DFT results

At the PBEsol level, ZnPtSc (space group Cmcm, no. 63) shows a resistivity at 300 K of a square wire 8 nm wide of 18.5 μΩ cm.

According to PBEsol, AlB2-type VB2 has a resistivity at 300 K of a square wire 8 nm wide of 13.8 μΩ cm.

According to PBEsol, ordered Hf0.5Zr0.5N (space group R-3m, no. 166) has a resistivity at 300 K of a square wire 8 nm wide of 20.6 μΩ cm.

At the PBEsol level, Zr3ScC4 (space group Pm-3m, no. 221) shows a resistivity at 300 K of a square wire 8 nm wide of 16.5 μΩ cm.

According to PBEsol, ThB4 (space group P4/mbm, no. 127) has a resistivity at 300 K of a square wire 8 nm wide of 13.7 μΩ cm.

At the PBEsol level, Zn2CuNi2Lu (space group Cmmm, no. 65) shows a resistivity at 300 K of a square wire 8 nm wide of 13.7 μΩ cm.

At the PBEsol level, Mg10N (space group R-3m, no. 166) shows a resistivity at 300 K of a square wire 8 nm wide of 16.7 μΩ cm.

At the PBEsol level, Li2Y6N7 (space group R-3m) shows a resistivity at 300 K of a square wire 8 nm wide of 98.0 μΩ cm.